First-principles data

| Formula | Symmetry | System | Functional | Cell parameter a [Å] | Lattice parameter b [Å] | c lattice constant [Å] | Mean dopant–neighbour distance over the 4 closest atoms [Å] | Volumetric strain based on volume per atom [%] |
|---|---|---|---|---|---|---|---|---|
| Zr₄GaC₂ | #63 | Hf at the Zr position (4-fold site), sublattice concentration 1/24 | DFT (r2SCAN) | 3.421 | 11.35 | 11.87 | 2.391 | -0.225 |